First-principles data

Formula, Space group, System, Method, Remark, Result
alpha-gallium nitride, -, "beryllium interstitial next to a lithium-for-gallium substitution (Be_i–Li_Ga), total magnetic moment 1 μB for q = +1 and 0 μB for q = 0", HSE, it has rearranged away from the named sites; the same atoms are lower as another defect; such values missed their lab check, "accepting-mode phonon energy ħΩ for charge state +1, along the +1/0 configuration coordinate 33 meV; energy released on relaxing charge state 0 from the equilibrium geometry of charge state +1 to its own 0.70 eV; Huang–Rhys factor for lattice relaxation after the charge-state change +1 → 0, evaluated in charge state 0 17; accepting-mode phonon energy ħΩ for charge state 0, along the +1/0 configuration coordinate 36 meV; emission FWHM at 0 K for electron capture in charge state +1 0.43 eV"
I loss from SiH2I2* to give SiH2I* and I* on the Si-terminated (110) facet of Mo3Si already carrying 14.8 F adatoms per nm², -, A = 1.35 nm², RPBE//rev-vdW-DF2, "the layer has a lower arrangement that the search missed; the surface itself rearranges; counts from the reactant's rearranged layer; the top may be too high, as its layer is in a higher form than the reactant's; may include a further rebuilding of the surface; only an estimate, as no saddle converged; it binds differently on the clean surface", "ΔEa,app (covered − clean), with gas-phase reference states 4.76 eV"
tetragonal rutile tin dioxide, -, "copper-for-tin substitution (Cu_Sn), charge state -1, 2 unpaired electrons, free-carrier scattering neglected, defect concentration 1 × 10²⁰ cm⁻³", HSE06 (partly with r2SCAN force constants) + T-matrix and Boltzmann transport, the same calculation in r2SCAN missed its lab check on dopants that give free carriers; the defect's scattering is probably a little low; leaves out scattering by the defect's spin or reorientation, average rate of phonon scattering by defects at 1.5 THz 0.49 ns⁻¹; average rate of phonon scattering by defects at 2 THz 1.6 ns⁻¹; average rate of phonon scattering by defects at 3 THz 15 ns⁻¹; average rate of phonon scattering by defects at 4 THz 44 ns⁻¹; average rate of phonon scattering by defects at 6 THz 44 ns⁻¹; average rate of phonon scattering by defects at 8 THz 40 ns⁻¹
Ru-site P in amorphous Ru70Ta30, -, "sample mean, one value per site", PBEsol on r2SCAN geometries, not checked against measurements; a learned potential made the glass; sites were chosen for an easy hop of the host's atom, "Eb(solute–V_Ru), neighbouring pair, positive for attraction 0.22 eV; migration energy for exchange with a neighbouring Ru vacancy 0.36 eV"
the gas-phase dissociative electron attachment e⁻ + LaCl2(OtBu) → LaCl2⁻ + OtBu, -, -, PBE0-D3(BJ)//ωB97X-D3(BJ), not checked against measurements, thermodynamic threshold (T = 0 K) 3.79 eV
silicon carbodiimide nitride, Aea2, cobalt interstitial (Co_i), r²SCAN, this charge state isn't settled, Bader charge on Co for defect charge state q = -1 0.73 e
"Si3H8(ads) → SiH3SiH2SiH2(ads) + H(ads) on Ni-terminated δ-Ni2Si(100) (axes b < a < c), Si-precovered at 13.4 nm⁻²", -, A = 1.05 nm², RPBE//rev-vdW-DF2, the surface itself rearranges; it binds differently on the clean surface, "ΔEa,app (covered − clean), with gas-phase reference states 3.17 eV"
a-InZnO (In:Zn = 1:3), -, "Zn atom (with a share of the trapped electrons; neighbours O at 1.94, 2.02 and 2.04 Å; nearest metal Zn at 2.69 Å; 1.44 Å from the defect) at an O vacancy with one H 3.0 Å away (charge -1; as H on metal; the missing O was bonded to 1 In and 3 Zn; the metals nearest to the vacant site are Zn at 1.4 Å, Zn at 1.5 Å, In at 2.1 Å, Zn at 2.5 Å and Zn at 3.2 Å)", r2SCAN ΔSCF, "not checked against measurements; a learned potential made the glass; it may ionize in a larger cell; metals trap two of the electrons, and in HSE06 such forms are almost never as stable as charge +1; without the cell's charged background, about 0.2 eV higher per unit of positive charge", Zn 2p core-level binding energy shift relative to the Zn average in the defect-free film -0.01 eV